Simulation summary

| Crystal | System | Method | Remark | Arrhenius activation energy of the surface reaction starting from the adsorbed state at 400 °C [eV] | Common logarithm of the forward reaction rate coefficient (per second, from the adsorbed state) at 400 °C | log10 k_r (reverse reaction, k_r in s⁻¹) at 400 °C | log10 of the reactive sticking probability at 400 °C |
|---|---|---|---|---|---|---|---|
| amorphous SiO2 surface with an OH density of 4.1 nm⁻² | reaction O-[C3H9Si]* + WF6 → O-WF5* + [C3H9Si]F at a full inhibitor layer of (dimethylamino)trimethylsilane (bound by SiMe3(NMe2) + H* → SiC3H9* + C2H7N; 2.8 per nm²), 1.45 nm² slab cell, gas phase at 10 Pa | transition-state theory on rev-vdW-DF2//r2SCAN+rVV10 | not checked against measurements; one patch of a glass that a learned potential made; the slab has a lower form; with estimated vibrations | 1.65 | -1.7 | 1.5 | -16.3 |